Simulation summary

According to optB88-vdW//r²SCAN+rVV10, the reaction Mo(NtBu)2(NMe2)2 → Mo(NtBu)2(NMe2)* + NMe2* (Mo(NtBu)2(NMe2)2 = bis(tert-butylimido)bis(dimethylamido)molybdenum) on bare Ru(0001) surface (1.57 nm² cell) (remark: not checked against measurements) has a reaction energy from the separated reactants to the adsorbed products of -3.92 eV.